Simulation summary

Q: What does LAK on r²SCAN geometries give for a Zn atom (bonded to 4 O; 2.93 Å from the defect) at interstitial H (charge -1; as a hydroxyl; nearest metals Ga at 2.3 Å, Zn at 2.4 Å, In at 2.6 Å, Zn at 2.9 Å and In at 3.0 Å) in amorphous InGaZnO4 of low density (4.75 g/cm³) (remark: such values missed their lab check; a learned potential made the glass; metals trap two of the electrons, and in HSE06 such forms are almost never as stable as charge +1; the sign means little, as η is near 1)?
A: The nuclear quadrupole coupling constant C_Q of ⁶⁷Zn is 9.1 MHz.